DFT results

TaIr8 (I4/mmm) | MACE-MPA-0 (machine-learned potential) | bulk modulus: 385 GPa
Sr4ZnCdSi4O2S12 (P-4) | DFT (r2SCAN) | bulk modulus: 46 GPa